Computed values

## Na2ZnSe2 (Ibam)
r2SCAN+rVV10 results
K_0: 32 GPa

## As₂Se (P3̄m1)
r2SCAN+D4 results
K_0: 37 GPa

## Ga₂Ag₂TeS₃ (C2)
DFT (r2SCAN) results
K_0: 59 GPa

## La₂Hg₃Sn₃ intermetallic (Pmmm)
r2SCAN+rVV10 results
K_0: 62 GPa

## La₄Bi₂Te (lanthanum bismuth telluride) (I4/mmm)
DFT (PBEsol) results
K_0: 55 GPa

## TaFe₄Ir intermetallic (P3m1)
DFT (r2SCAN) results
K_0: 205 GPa

## Y₅Se₇ (yttrium selenide) (C2/m)
DFT (PBEsol) results
K_0: 70 GPa

## Zn₂OSe (I4̄2d)
DFT (r2SCAN) results
K_0: 98 GPa

## Sr4SbAsO (P4/nmm)
DFT (r2SCAN) results
K_0: 46 GPa

## CaAu (Cmcm)
r2SCAN+rVV10 results
K_0: 56 GPa

## Mn₄RuAl₅ intermetallic (Pmmm)
DFT (r2SCAN) results
K_0: 108 GPa

## Be2Ge2As3P (C2)
DFT (r2SCAN) results
K_0: 80 GPa

## Sr₂AsBr (R3̄m)
r2SCAN+rVV10 results
K_0: 32 GPa

## Heusler MnNi₂Si
DFT (r2SCAN) results
K_0: 194 GPa

## murdochite-type MnMg₆O₈
DFT (r2SCAN) results
K_0: 152 GPa

## CoLi₄TeO₆ (C2)
r2SCAN+U results
K_0: 96 GPa

## Mn7F16 (C2/m)
DFT (r2SCAN) results
K_0: 65 GPa

## NiAg₂GeO₄ (P2/m)
r2SCAN+U results
K_0: 155 GPa

## Sr₂VCl₆ (strontium vanadium chloride) (P2₁/c)
r2SCAN+U results
K_0: 29 GPa

## W₃Mn₂ intermetallic (P4/mmm)
DFT (r2SCAN) results
K_0: 215 GPa

## V₃C (vanadium carbide) (C222₁)
DFT (r2SCAN) results
K_0: 228 GPa

## Th3Al4 (Immm)
DFT (r2SCAN) results
K_0: 80 GPa

## β-WSi₂
DFT (r2SCAN) results
K_0: 238 GPa
measured: WSi2 (I4/mmm): bulk modulus = 222 GPa

## Sc₂NiAs (scandium nickel arsenide) (P2₁/m)
r2SCAN+rVV10 results
K_0: 108 GPa